Calculated properties

Crystal	System	Method	Remark	Out-of-plane polarization in the film's middle as a share of the bulk's [%]
wurtzite-phase AlN(0001) layer between two molybdenum (110) contacts held at the same potential	12 cation layers thick, bcc Mo strained to match the film, abrupt interfaces, single domain	r²SCAN+rVV10	not checked against measurements	101
(001)-oriented polar orthorhombic Hf0.5Zr0.5O2 (space group Pca2_1) between short-circuited (110)-oriented molybdenum electrodes	single-domain ordered alloy film of 8 cation planes, atomically sharp contacts to bcc molybdenum strained to match it, P with respect to cubic fluorite, 1/2 additional hydrogen per outermost cation at the upper contact, polarized toward the lower contact	r²SCAN+rVV10	not checked against measurements	99
short-circuited Cu(111)/Hf0.5Zr0.5O2(111)/Cu(111) capacitor with the film in the ferroelectric Pca2_1 phase	6-cation-layer film, cation-ordered, fcc Cu electrodes strained to the film's lattice, monodomain, sharp interfaces, polarization referenced to the cubic fluorite phase	r²SCAN+rVV10	not checked against measurements; the electrode is strained by up to 5.7%	95
wurtzite-phase GaN (0001) layer between two grounded C-terminated TiC (111) contacts	slab spanning 8 cation planes, NaCl-structure TiC constrained to the film's in-plane lattice, one domain	r²SCAN+rVV10	not checked against measurements; an interface reacted; a band edge is near the Fermi level in r2SCAN+rVV10, so carriers may spill into the film	103
shorted FeCAP made of (001)-oriented Pca21 Hf0.5Zr0.5O2 and (100)-oriented, oxygen-terminated RuO2 electrodes	8 cation planes thick, ordered alloy, rutile RuO2 strained to fit the film, abrupt single-domain model, polarization counted from cubic fluorite	r²SCAN+rVV10	not checked against measurements; the film became distorted at an interface	64
P4mm BaTiO3(001) slab between two SrO-terminated SrRuO3(001) electrodes held at the same potential	25 cation planes with TiO2 outermost, SrRuO3 (Pm-3m perovskite) strained to the film's in-plane cell, sharp-interface monodomain model	r²SCAN+rVV10	not checked against measurements; a band edge is near the Fermi level in r2SCAN+rVV10, so carriers may spill into the film	78
polar o-phase (Pca21) ZrO2(001) capacitor with LaO-terminated LaNiO3(001) top and bottom electrodes shorted together	8 cation planes thick, cubic perovskite LaNiO3 strained to fit the film, abrupt single-domain model, polarization counted from cubic fluorite	r²SCAN+rVV10	not checked against measurements; the electrode is strained by up to 5.7%; an electrode reconstructed	95
short-circuited Al(111)/ZrO2(111)/Al(111) capacitor with the film in the ferroelectric Pca2_1 phase	6-cation-layer monodomain film, abrupt interfaces, face-centered cubic aluminum strained to match, cubic fluorite as the polarization reference	r²SCAN+rVV10	not checked against measurements	107
wurtzite-phase ZnO (0001) layer between two grounded N-terminated TaN (111) contacts	single-domain film of 8 cation layers, sharp interfaces, rocksalt TaN electrodes strained to the film lattice	r²SCAN+rVV10	not checked against measurements; an electrode reconstructed; carriers spilled into the film in r2SCAN+rVV10, so barriers and fields reflect a pinned band edge, not the interface	102
(111)-oriented polar orthorhombic Hf0.5Zr0.5O2 (space group Pca2_1) between short-circuited (0001)-oriented ruthenium electrodes	film thickness 6 cation planes, ordered cation arrangement, misfit strain taken up by hcp Ru, sharp interfaces, no domain walls, P measured from cubic fluorite, F-rich upper interface (+1/2 per outermost cation), P toward the lower interface	r²SCAN+rVV10	not checked against measurements	109
RhAl(110)/Pca2_1-Hf0.5Zr0.5O2(001)/RhAl(110) heterostructure under short-circuit boundary conditions	monodomain ordered-alloy ferroelectric 8 cation layers thick, CsCl-type RhAl constrained to its in-plane lattice, abrupt interfaces, polarization with respect to Fm-3m fluorite	r²SCAN+rVV10	not checked against measurements	111
wurtzite-phase Al0.67Sc0.33N(0001) layer between two aluminum (111) contacts held at the same potential	8 cation planes thick, ordered alloy with zigzag chains of the rarer cation, fcc Al strained to fit the film, abrupt single-domain model, with 1 N added for each outermost cation at its top interface, polarized away from the top interface	r²SCAN+rVV10	not checked against measurements; an electrode reconstructed	97
P4mm BaTiO3(001) slab between two SrO-terminated SrVO3(001) electrodes held at the same potential	17 cation planes with TiO2 outermost, SrVO3 (Pm-3m perovskite) strained to the film's in-plane cell, sharp-interface monodomain model	r²SCAN+rVV10	not checked against measurements; carriers spilled into the film in r2SCAN+rVV10, so barriers and fields reflect a pinned band edge, not the interface	76
short-circuited MoN/wz-AlN/MoN heterostructure (Mo-terminated electrodes, all layers (0001)-oriented)	monodomain ferroelectric 8 cation layers thick, NiAs-type MoN constrained to its in-plane lattice, abrupt interfaces	r²SCAN+rVV10	not checked against measurements	101
a shorted capacitor of tetragonal (P4mm) PbTiO3 (001) between Pt(001) electrodes	17 cation planes thick, ending in PbO, fcc Pt strained to fit the film, abrupt single-domain model, with Sr in place of all the outermost cations at its top interface, polarized away from the top interface	r²SCAN+rVV10	not checked against measurements	91
wurtzite-phase Al0.67Sc0.33N(0001) layer between two rhodium (110) contacts held at the same potential	8 cation layers thick, ordered alloy with minority cations in zigzag chains, fcc Rh strained to match the film, abrupt interfaces, single domain	r²SCAN+rVV10	not checked against measurements; the electrode is strained by up to 5.0%	94
wurtzite-phase Al0.75Sc0.25N(0001) layer between two tungsten (110) contacts held at the same potential	8 cation monolayers, alloy ordered with zigzag chains of the minor cation, misfit taken up by straining the bcc W, atomically abrupt interfaces, no domain walls	r²SCAN+rVV10	not checked against measurements; the electrode is strained by up to 6.7%	103
P4mm PbTiO3(001) slab between two VO2-terminated SrVO3(001) electrodes held at the same potential	17 cation planes with PbO outermost, SrVO3 (Pm-3m perovskite) strained to the film's in-plane cell, sharp-interface monodomain model	r²SCAN+rVV10	not checked against measurements; carriers spilled into the film in r2SCAN+rVV10, so barriers and fields reflect a pinned band edge, not the interface	80
CoSi2(110)/Pca2_1-Hf0.5Zr0.5O2(001)/CoSi2(110) heterostructure under short-circuit boundary conditions	ordered-alloy film of 8 cation layers, fluorite-structure CoSi2 strained to the film lattice, monodomain with sharp interfaces, polarization relative to the cubic fluorite phase	r²SCAN+rVV10	not checked against measurements	110
wurtzite-phase GaN (0001) layer between two grounded N-terminated TaN (111) contacts	single-domain film of 8 cation layers, sharp interfaces, rocksalt TaN electrodes strained to the film lattice	r²SCAN+rVV10	not checked against measurements; an electrode reconstructed	99
a shorted capacitor of wurtzite Al0.67Sc0.33N (0001) between Pt(111) electrodes	10 cation planes thick, ordered alloy with zigzag chains of the rarer cation, fcc Pt strained to fit the film, abrupt single-domain model	r²SCAN+rVV10	not checked against measurements	101
thin-film AlN(0001) capacitor (wurtzite phase, SrO-terminated SrNbO3(001) electrodes, short-circuited)	abrupt single-domain model, 8 cation planes across the film, cubic perovskite SrNbO3 lattice-matched to the film by strain	r²SCAN+rVV10	not checked against measurements; the electrode is strained by up to 5.7%; an electrode reconstructed	92
Hf(0001)/w-Al0.75Sc0.25N(0001)/Hf(0001) junction in short circuit	hcp hafnium contacts strained to fit a film 8 cation layers thick, ordered alloy with the less common cation in zigzag chains, single polarization domain	r²SCAN+rVV10	not checked against measurements; an interface reacted	102
WSi2(110)/Pca2_1-ZrO2(001)/WSi2(110) heterostructure under short-circuit boundary conditions	8 cation planes thick, tetragonal WSi2 strained to fit the film, abrupt single-domain model, polarization counted from cubic fluorite	r²SCAN+rVV10	not checked against measurements; the electrode is strained by up to 7.2%	120